Simulation summary

formula & case & functional & remark & share of the conduction band minimum on layer 5 from the bottom [%] & share of the conduction band minimum on layer 6 from the bottom [%] \\
\hline
multilayer WSe2 with 6 layers in AbA–BcB–AbA–BcB–AbA–BcB registry & stacking order: bottom → top, anions: uppercase & HSE06 on r²SCAN+rVV10 geometries & not checked against measurements & 20 & 6 \\
6-layer MoSe2 nanosheet in an AbA-BcB-CaC-AbA-BcB-CaC arrangement & stacking order: bottom → top, anions: uppercase & HSE06 on r²SCAN+rVV10 geometries & not checked against measurements & 3 & 0.00 \\